Formula, Symmetry, Method, Remark, Result
hexagonal ordered Ga0.5Al0.5As, #186, hybrid DFT (HSE06), -, p-type Fermi surface complexity factor calculated with the HSE06 hybrid functional 0.8; smallest eigenvalue of the HSE06 hole effective mass tensor 0.44 m_e; HSE06 hole effective mass along the heaviest direction 0.87 m_e; minimum vertical separation between the two highest valence bands near the VBM (HSE06) 0.05 eV; assured HSE06 complexity factor for holes 0.8; assured hole density-of-states effective mass (HSE06) 0.46 m_e
rhombohedral SrMgSbCl, #166, hybrid DFT (HSE06), -, p-type Fermi surface complexity factor calculated with the HSE06 hybrid functional 2.6; smallest eigenvalue of the HSE06 hole effective mass tensor 0.34 m_e; minimum vertical separation between the two highest valence bands near the VBM (HSE06) 0.27 eV; assured HSE06 complexity factor for holes 2.6; assured hole density-of-states effective mass (HSE06) 0.95 m_e
tetragonal CdBeSe2, #122, hybrid DFT (HSE06), -, p-type Fermi surface complexity factor calculated with the HSE06 hybrid functional 0.9; smallest eigenvalue of the HSE06 hole effective mass tensor 0.58 m_e; HSE06 hole effective mass along the heaviest direction 0.73 m_e; minimum vertical separation between the two highest valence bands near the VBM (HSE06) 0.04 eV; assured HSE06 complexity factor for holes 0.9; assured hole density-of-states effective mass (HSE06) 0.65 m_e
chalcopyrite CuAlTe2, -, hybrid DFT (HSE06), -, p-type Fermi surface complexity factor calculated with the HSE06 hybrid functional 1.1; smallest eigenvalue of the HSE06 hole effective mass tensor 0.43 m_e; HSE06 hole effective mass along the heaviest direction 0.53 m_e; minimum vertical separation between the two highest valence bands near the VBM (HSE06) 0.01 eV; assured HSE06 complexity factor for holes 1.1; assured hole density-of-states effective mass (HSE06) 0.52 m_e
Be4TeS3, Pmn21, hybrid DFT (HSE06), -, p-type Fermi surface complexity factor calculated with the HSE06 hybrid functional 1.2; smallest eigenvalue of the HSE06 hole effective mass tensor 0.31 m_e; HSE06 hole effective mass along the heaviest direction 1.32 m_e; minimum vertical separation between the two highest valence bands near the VBM (HSE06) 0.17 eV; assured HSE06 complexity factor for holes 1.2; assured hole density-of-states effective mass (HSE06) 0.72 m_e
SmInS2, R-3m, hybrid DFT (HSE06), without spin-orbit coupling, p-type Fermi surface complexity factor calculated with the HSE06 hybrid functional 1.2; smallest eigenvalue of the HSE06 hole effective mass tensor 0.17 m_e; HSE06 hole effective mass along the heaviest direction 0.50 m_e; minimum vertical separation between the two highest valence bands near the VBM (HSE06) 1.62 eV; assured HSE06 complexity factor for holes 1.2; assured hole density-of-states effective mass (HSE06) 0.34 m_e
triclinic Ag4SnGe3P4H12I8Br4, #1, hybrid DFT (HSE06), -, p-type Fermi surface complexity factor calculated with the HSE06 hybrid functional 2.9; smallest eigenvalue of the HSE06 hole effective mass tensor 0.17 m_e; HSE06 hole effective mass along the heaviest direction 35.16 m_e; minimum vertical separation between the two highest valence bands near the VBM (HSE06) 0.23 eV; assured HSE06 complexity factor for holes 2.9; assured hole density-of-states effective mass (HSE06) 0.78 m_e